Calculated properties

At the Boltzmann transport at a constant relaxation time (r2SCAN's bands fitted to HSE06's, with spin-orbit coupling) level, Ag2ZnGeTe4 in I-4 (temperature: 300, bands: hse06, doping: 19) shows a Seebeck coefficient at 300 K and an electron concentration of 10¹⁹ cm⁻³ in the constant relaxation time approximation of -224 μV K⁻¹, a transport effective mass at an electron density of 10¹⁹ cm⁻³ and 300 K of 0.30 mₑ, an electron Fermi-surface complexity factor (carrier density 10¹⁹ cm⁻³, T = 300 K) of 2.5, a doping-optimized n-type power factor at 300 K for a 10 fs scattering time of 5.7 μW/(cm K²), a (S²σ)_max for electron doping along the highest-PF axis (CRTA, τ = 10 fs, T = 300 K) of 6.3 μW/(cm K²) and a best-to-worst-axis S²σ ratio at 300 K, at the electron concentration that maximises the best-axis S²σ of 1.4.

According to Boltzmann transport at a constant relaxation time (r2SCAN's bands fitted to HSE06's, with spin-orbit coupling), Ca3Hg3Sb4 in I-43d, cubic (temperature: 300, bands: hse06, doping: 19) has a Seebeck coefficient at 300 K and an electron concentration of 10¹⁹ cm⁻³ in the constant relaxation time approximation of -215 μV K⁻¹, a transport effective mass at an electron density of 10¹⁹ cm⁻³ and 300 K of 0.16 mₑ, an electron Fermi-surface complexity factor (carrier density 10¹⁹ cm⁻³, T = 300 K) of 5.5, a doping-optimized n-type power factor at 300 K for a 10 fs scattering time of 9.4 μW/(cm K²), a (S²σ)_max for electron doping along the highest-PF axis (CRTA, τ = 10 fs, T = 300 K) of 9.4 μW/(cm K²) and a best-to-worst-axis S²σ ratio at 300 K, at the electron concentration that maximises the best-axis S²σ of 1.0.